Simulation summary

When neutral Niᵢ in Hf₂Ni₃CuAl₂ [P3m1] (32-atom supercell, elemental reference states) is calculated with LDA (remark: doubtful: it includes the strain energy of another functional's geometry), the energy of formation is -0.2 eV.